Formula, Space group, Method, Remark, Volume per atom [Å^3/atom]
VAu3, "P6_3/mmc, hexagonal", DFT (PBEsol), not the ground state, 16.4